DFT results

Within r2SCAN+D4, RbNaZn₂Sb₂ (P-3m1) (remark: doubtful: it includes the strain energy of another functional's geometry) is found to have an energy of formation of -0.44 eV per atom.
Hf₃Zr (P-6m2) was studied in DFT-HSE06, where its energy of formation equals 0.00 eV per atom.
Within DFT-r2SCAN, CdAlSbSe (R3m) is found to have an energy of formation of -0.54 eV per atom.
Within r2SCAN+D3(BJ)-ATM, In2Ga2AlAs5 (Imm2) is found to have an energy of formation of -0.44 eV per atom.
Zr₆AlO (R-3) was studied in DFT-r2SCAN, where its energy of formation equals -0.84 eV per atom.
Within DFT-r2SCAN, InAl₂B₂N₅ (Imm2) is found to have an energy of formation of -0.84 eV per atom.
Within DFT-r2SCAN, BVO₄ (I4₁/amd) is found to have an energy of formation of -2.34 eV per atom.
TiCoNiAl (Pmmm) was studied in OFR2, where its energy of formation equals -0.52 eV per atom.